compound & case & functional & remark & result \\
\hline
a shorted capacitor of wurtzite Al0.67Sc0.33N (0001) between Ti-ended TiN(111) electrodes & 8 cation planes thick, ordered alloy with zigzag chains of the rarer cation, rock-salt TiN strained to fit the film, abrupt single-domain model, with Hf in place of all the outermost cations at its top interface, polarized away from the top interface & r2SCAN+rVV10 & not checked against measurements; the electrode is strained by up to 5.6% & n-type Schottky barrier shift at the top interface with respect to the stoichiometric case 0.04 eV \\
TiN/o-Hf0.5Zr0.5O2/TiN stack in short circuit ((001)-oriented Pca2_1 film, Ti-terminated (111) electrodes) & 8 cation planes thick, ordered alloy, rock-salt TiN strained to fit the film, abrupt single-domain model, polarization counted from cubic fluorite, with Nb in place of all the outermost cations and 1/2 O added for each outermost cation at its top interface, polarized toward the top interface & TASK on r2SCAN+rVV10 geometries & not checked against measurements; the reference film became distorted at an interface & n-type Schottky barrier shift at the top interface with respect to the stoichiometric case 1.12 eV \\
TiN/o-ZrO2/TiN stack in short circuit ((001)-oriented Pca2_1 film, Ti-terminated (111) electrodes) & 8 cation planes thick, rock-salt TiN strained to fit the film, abrupt single-domain model, polarization counted from cubic fluorite, with 1/2 N added for each outermost cation at its top interface, polarized away from the top interface & TASK on r2SCAN+rVV10 geometries & not checked against measurements; a band edge is near the Fermi level in r2SCAN+rVV10, so carriers may spill into the film; electrons in the film probably pin an interface's barrier; a band edge is near the Fermi level in r2SCAN+rVV10, so carriers may spill into the film in the reference capacitor; electrons in the film probably pin an interface's barrier in the reference capacitor & n-type Schottky barrier shift at the top interface with respect to the stoichiometric case 0.13 eV \\
shorted MIM capacitor with a wurtzite Al0.67Sc0.33N(0001) dielectric and Mo(110) electrodes & 8 cation planes thick, ordered alloy with zigzag chains of the rarer cation, bcc Mo strained to fit the film, single domain, with Mg in place of all the outermost cations at its top interface, polarized toward the top interface & LDA on r2SCAN+rVV10 geometries & not checked against measurements; an interface reacted & n-type Schottky barrier shift at the top interface with respect to the stoichiometric case -0.42 eV \\
a shorted capacitor of polar (Pca21) Hf0.5Zr0.5O2 (111) between Pt(111) electrodes & 6 cation planes thick, ordered alloy, fcc Pt strained to fit the film, abrupt single-domain model, polarization counted from cubic fluorite, with 1/2 O added for each outermost cation at its top interface, polarized toward the top interface & RPBE on r2SCAN+rVV10 geometries & not checked against measurements; an electrode reconstructed; the film became distorted at an interface; an electrode reconstructed in the reference capacitor & n-type Schottky barrier shift at the top interface with respect to the stoichiometric case 1.08 eV \\
orthorhombic (Pca2_1) Hf0.5Zr0.5O2(001) ferroelectric capacitor with Mo(110) electrodes at zero bias & 8 cation planes thick, ordered alloy, bcc Mo strained to fit the film, single domain, polarization counted from cubic fluorite, with Si in place of all the outermost cations at its top interface, polarized away from the top interface & LDA on r2SCAN+rVV10 geometries & not checked against measurements & n-type Schottky barrier shift at the top interface with respect to the stoichiometric case 0.12 eV \\
a shorted capacitor of tetragonal (P4mm) BaTiO3 (001) between Pt(001) electrodes & 17 cation planes thick, ending in TiO2, fcc Pt strained to fit the film, abrupt single-domain model, with Nb in place of all the outermost cations at its top interface, polarized toward the top interface, reached by spontaneous reversal from the opposite polarity & RPBE on r2SCAN+rVV10 geometries & not checked against measurements; carriers spilled into the film in r2SCAN+rVV10, so barriers and fields reflect a pinned band edge, not the interface in the reference capacitor & shift of the top interface's electron barrier from the stoichiometric interface's (with the stoichiometric capacitor polarized the opposite way) 0.30 eV \\
shorted MIM capacitor with a wurtzite AlN(0001) dielectric and Pt(111) electrodes & 8 cation planes thick, fcc Pt strained to fit the film, single domain, with 1/3 F added for each outermost cation at its top interface, polarized toward the top interface & LDA on r2SCAN+rVV10 geometries & not checked against measurements; an electrode reconstructed; an electrode reconstructed in the reference capacitor & n-type Schottky barrier shift at the top interface with respect to the stoichiometric case -0.53 eV \\
IrO2/o-Hf0.5Zr0.5O2/IrO2 stack in short circuit ((001)-oriented Pca2_1 film, O-terminated (100) electrodes) & 8 cation planes thick, ordered alloy, rutile IrO2 strained to fit the film, abrupt single-domain model, polarization counted from cubic fluorite, with 1/2 O added for each outermost cation at its top interface, polarized toward the top interface, reached by spontaneous reversal from the opposite polarity & TASK on r2SCAN+rVV10 geometries & not checked against measurements; the reference film became distorted at an interface & shift of the top interface's electron barrier from the stoichiometric interface's (with the stoichiometric capacitor polarized the opposite way) -0.98 eV \\
a shorted capacitor of polar (Pca21) Hf0.5Zr0.5O2 (001) between Si-ended CoSi2(001) electrodes & 8 cation planes thick, ordered alloy, fluorite-type CoSi2 strained to fit the film, abrupt single-domain model, polarization counted from cubic fluorite, with 1/2 O added and 1/2 H added for each outermost cation at its top interface, polarized toward the top interface & RPBE on r2SCAN+rVV10 geometries & not checked against measurements; the electrode is strained by up to 5.1%; an electrode reconstructed; electrons in the film probably pin an interface's barrier & n-type Schottky barrier shift at the top interface with respect to the stoichiometric case -1.03 eV \\
RuO2/o-Hf0.5Zr0.5O2/RuO2 stack in short circuit ((001)-oriented Pca2_1 film, O-terminated (100) electrodes) & 8 cation planes thick, ordered alloy, rutile RuO2 strained to fit the film, abrupt single-domain model, polarization counted from cubic fluorite, with 1/2 O removed for each outermost cation at its top interface, polarized away from the top interface & LDA on r2SCAN+rVV10 geometries & not checked against measurements; sensitive to spin; sensitive to spin in the reference capacitor; the reference film became distorted at an interface & n-type Schottky barrier shift at the top interface with respect to the stoichiometric case -1.38 eV \\
orthorhombic (Pca2_1) HfO2(001) ferroelectric capacitor with W(110) electrodes at zero bias & 8 cation planes thick, bcc W strained to fit the film, abrupt single-domain model, polarization counted from cubic fluorite, with 1/2 N added for each outermost cation at its top interface, polarized toward the top interface & RPBE on r2SCAN+rVV10 geometries & not checked against measurements & n-type Schottky barrier shift at the top interface with respect to the stoichiometric case -0.34 eV \\
a shorted capacitor of polar (Pca21) Hf0.5Zr0.5O2 (111) between Ir(111) electrodes & 6 cation planes thick, ordered alloy, fcc Ir strained to fit the film, abrupt single-domain model, polarization counted from cubic fluorite, with 1 O removed for each outermost cation at its top interface, polarized toward the top interface & PBEsol on r2SCAN+rVV10 geometries & not checked against measurements & n-type Schottky barrier shift at the top interface with respect to the stoichiometric case -0.82 eV \\
TaN/o-Hf0.5Zr0.5O2/TaN stack in short circuit ((001)-oriented Pca2_1 film, Ta-terminated (111) electrodes) & 8 cation planes thick, ordered alloy, rock-salt TaN strained to fit the film, abrupt single-domain model, polarization counted from cubic fluorite, with 1/2 O removed and 1/2 N added for each outermost cation at its top interface, polarized away from the top interface & TASK on r2SCAN+rVV10 geometries & not checked against measurements; an electrode reconstructed; an electrode reconstructed in the reference capacitor & n-type Schottky barrier shift at the top interface with respect to the stoichiometric case 0.36 eV \\
shorted MIM capacitor with a wurtzite Al0.67Sc0.33N(0001) dielectric and W(110) electrodes & 8 cation planes thick, ordered alloy with zigzag chains of the rarer cation, bcc W strained to fit the film, abrupt single-domain model, with 1/3 N removed for each outermost cation at its top interface, polarized toward the top interface & RPBE on r2SCAN+rVV10 geometries & not checked against measurements & n-type Schottky barrier shift at the top interface with respect to the stoichiometric case -0.34 eV \\
tetragonal (P4mm) PbTiO3(001) sandwiched between RuO2-terminated SrRuO3(001) electrodes under short-circuit conditions & 17-cation-plane film, PbO termination, cubic perovskite SrRuO3 electrodes coherently strained to the film, sharp single-domain model, top terminal cation plane fully Ca-substituted, polarization pointing up, toward the top interface & LDA on r2SCAN+rVV10 geometries & not checked against measurements; sensitive to spin; a band edge is near the Fermi level in r2SCAN+rVV10, so carriers may spill into the film; a band edge is near the Fermi level in r2SCAN+rVV10, so carriers may spill into the film in the reference capacitor & n-type Schottky barrier shift at the top interface with respect to the stoichiometric case -0.01 eV \\
orthorhombic (Pca2_1) Hf0.5Zr0.5O2(001) ferroelectric capacitor with W(110) electrodes at zero bias & 8 cation planes thick, ordered alloy, bcc W strained to fit the film, single domain, polarization counted from cubic fluorite, with Ga in place of all the outermost cations and 1/2 O removed for each outermost cation at its top interface, polarized away from the top interface & r2SCAN+rVV10 & not checked against measurements; an interface reacted & n-type Schottky barrier shift at the top interface with respect to the stoichiometric case 1.35 eV \\
orthorhombic (Pca2_1) ZrO2(111) ferroelectric capacitor with Ru(0001) electrodes at zero bias & 6 cation planes thick, hcp Ru strained to fit the film, abrupt single-domain model, polarization counted from cubic fluorite, with 1 O removed for each outermost cation at its top interface, polarized away from the top interface & PBEsol on r2SCAN+rVV10 geometries & not checked against measurements & n-type Schottky barrier shift at the top interface with respect to the stoichiometric case -0.20 eV \\